DFT results

1. migration of Pd atoms through the bulk iridium lattice: DFT (r2SCAN) (remark: this method missed its lab check) energy barrier for migration of the pair formed by Pd on an Ir site and an Ir vacancy 2.60 eV